crystal, space group, theory, result
Rb3TlAs2, "Ibam, no. 72", r²SCAN+rVV10, theoretical band gap 0.55 eV
KAgMgF4, "I4mm, no. 107", DFT (r2SCAN), energy above hull 58 meV/atom; cohesive energy 4.11 eV/atom; density 4.24 g/cm³
C10H16CuIN4Se2, "C2/c, no. 15", r²SCAN+rVV10, nearest neighbours (H–C) 1.08 Å; nearest neighbours (N–C) 1.35 Å; nearest neighbours (C–Se) 1.87 Å; nearest neighbours (Cu–Se) 2.31 Å; nearest neighbours (Cu–I) 2.55 Å
Rb2K3TlBr6, "C2/m, no. 12", r²SCAN+rVV10, volume 36.8 Å³/atom
Ba2PrPaS6, P21/c, r²SCAN+rVV10, distance to the next valence band 0.00 eV
cupric molybdate-III, -, DFT (r2SCAN), theoretical least direct gap 1.24 eV
C18H11BF2N2O2, "P21, no. 4", r²SCAN+rVV10, "electrons per atom (filled shells, C 2p) 2.7; band centre from the valence band top (filled shells, C 2p) -5.08 eV; electrons per atom (filled shells, H 1s) 0.7; band centre from the valence band top (filled shells, H 1s) -6.23 eV; electrons per atom (filled shells, B 2p) 1.0; band centre from the valence band top (filled shells, B 2p) -7.44 eV"
diyttrium triselenide, "C2/c, no. 15", r²SCAN+rVV10, electron mass (at 3° from [101]) 0.36 m_e; electron mass (along b) 0.39 m_e; electron mass (at 2° from [10−1]) 0.61 m_e
Ge2O3(SO4), "Pmn21, no. 31", r²SCAN + SOC, valence spin splitting 2 meV; conduction spin splitting 0.00 meV
Ba2AgAu3, Fmmm, DFT (r2SCAN), energy of formation -0.70 eV/atom
Zr6RuZn, I4/mmm, DFT (r2SCAN), "electrons per atom (filled shells, Zr 4d) 3.1; band centre from the Fermi level (filled shells, Zr 4d) -1.65 eV; electrons per atom (filled shells, Ru 4d) 7.4; band centre from the Fermi level (filled shells, Ru 4d) -2.57 eV; electrons per atom (filled shells, Zn 3d) 9.9; band centre from the Fermi level (filled shells, Zn 3d) -7.62 eV"
LiRhGeO4, "Imma, no. 74", hybrid DFT (HSE06), theoretical band gap 3.68 eV
sodium tetrahydroxoborate, "P212121, no. 19", hybrid DFT (HSE06), theoretical least direct gap 7.27 eV; theoretical band gap with spin-orbit coupling 7.21 eV
Hg3MoF6, "C2/m, no. 12", r²SCAN+U+rVV10, nearest neighbours (Mo–F) 1.86 Å; nearest neighbours (Hg–Hg) 2.87 Å
CaPdZnGa2, "I-4m2, no. 119", DFT (r2SCAN), states at the Fermi level 0.44 per eV per atom
Sc2Se, "C2/m, no. 12", DFT (r2SCAN), nearest neighbours (Sc–Se) 2.70 Å